Calculated properties

[DFT (r2SCAN)] WOI4 (120) surface [I4/m]: surface energy = 0.1 J/m2
[DFT (r2SCAN)] K3BaMg8Ga3F24 [Pm-3m], (310) surface (remark: perhaps lowered by a distortion): surface energy = 0.7 J/m2
[DFT (r2SCAN)] HfVMo (121) surface [Imma]: surface energy = 2.6 J/m2
[r2SCAN+rVV10] Sc2Ni2SnTe (101) surface [P-4m2], spin polarization neglected (remark: may be polar): surface energy = 1.7 J/m2
[DFT (r2SCAN)] Pr2Co2Al (100) surface [C2/c]: surface energy = 1.1 J/m2
[r2SCAN+U] monoclinic WO3 [P21/c], (101) surface: surface energy = 1.0 J/m2
[r2SCAN+rVV10] NF3 (101) surface [P-1]: surface energy = 0.1 J/m2
[DFT (r2SCAN)] ZrRhIn (20-21) surface [P-62m]: surface energy = 1.6 J/m2